At the PBE+D3(BJ) level, w-BN (-3% uniaxial strain along [11-20]) shows a mean high-frequency relative permittivity of 4.594. Measurements on unstrained BN (cubic, F-43m) find an electronic permittivity of 4.5 (300 K).

At the PBE+D3 level, B1 HK shows a mean high-frequency relative permittivity of 2.737, a long-wavelength index of refraction (isotropic average) of 1.654 and a double refraction (n$_e$ − n$_o$) of 0.000. When it is measured, the refractive index is 1.453 (at 589 nm, 298 K).

At the DFT (PBEsol) level, Mg3ZnSe4 (C2/m) (remark: doubtful) shows a mean high-frequency relative permittivity of 7.912 and a long-wavelength index of refraction (isotropic average) of 2.813.

At the DFT (LDA) level, Ba$_2$ClP (#166) (+4.5% uniaxial strain along [1-100], other dimensions held) (remark: doubtful) shows a mean high-frequency relative permittivity of 6.180 and a long-wavelength index of refraction (isotropic average) of 2.486.

According to DFT (PBEsol), Ga6P5As (P3m1) (+2.25% shear strain between [0001] and [1-100]) (remark: doubtful) has a mean high-frequency relative permittivity of 10.77 and a long-wavelength index of refraction (isotropic average) of 3.282.

At the DFT (PBEsol) level, AgAlAs2P2 (C2, no. 5) (remark: doubtful) shows a mean high-frequency relative permittivity of 15.21 and a long-wavelength index of refraction (isotropic average) of 3.900.

According to DFT (r2SCAN), F$_6$InLiTl$_2$ (#225) (+1% uniaxial strain along [001]) has a mean high-frequency relative permittivity of 2.939, a long-wavelength index of refraction (isotropic average) of 1.714 and a double refraction (n$_e$ − n$_o$) of 0.000.

According to DFT (PBEsol), MgS$_4$Y$_2$ (#227) (on the lattice of MgSc2S4) has a mean high-frequency relative permittivity of 6.102, a long-wavelength index of refraction (isotropic average) of 2.470 and a double refraction (n$_e$ − n$_o$) of 0.000.